First-principles data

Calculations on Fr2KTlCl6 [Fm-3m] with r2SCAN+rVV10 yield a splitting of the top two valence bands of 0.00 eV.

With r²SCAN, we obtain for RhPtBi2 [P-3m1] an optical absorption per unit volume of a small spherical particle in water between 400 and 700 nm of 17 μm²/μm³ and an optical absorption per unit volume of a small spherical particle in water between 700 and 1350 nm of 3.4 μm²/μm³.

Calculations on Ni6GaSn [P-6m2] with r²SCAN yield a Ni 3d orbital occupancy per atom of 8.9, a normalized first moment of the occupied Ni 3d projected density of states about E_F of -1.90 eV, a Ga 4s orbital occupancy per atom of 1.3, a normalized first moment of the occupied Ga 4s projected density of states about E_F of -7.37 eV, a Ga 4p orbital occupancy per atom of 2.6 and a normalized first moment of the occupied Ga 4p projected density of states about E_F of -4.04 eV.

With r²SCAN, we obtain for YZrPSe [R3m] an optical absorption per unit volume of a small spherical particle in water between 400 and 700 nm of 20 μm²/μm³ and an optical absorption per unit volume of a small spherical particle in water between 700 and 1350 nm of 7.9 μm²/μm³.